DFT results

formula  symmetry  case  method  result
SnV2Br6 (tin vanadium bromide)  #163  -  r2SCAN+rVV10  volume 28.6 Å³/atom
AcSCl  Pnma  (100) surface  r2SCAN+rVV10  ionization energy 6.05 eV